We ran HSE on a tetragonal InGaP2(112) [zincblende (110)]/tetragonal Ga2AsP(100) [zincblende (110)] stack, lattice match 3 (remark: not checked against measurements) and found that its Ev(InGaP2) - Ev(Ga2AsP) is -0.15 eV and its Ec(InGaP2) - Ec(Ga2AsP) is -0.12 eV.
We ran r2SCAN+rVV10 with HSE06 band edges on a cubic MgSc2S4(110)/SiC(110) (F-43m) stack and found that its Ev(MgSc2S4) - Ev(SiC) is -0.16 eV and its Ec(MgSc2S4) - Ec(SiC) is 0.23 eV.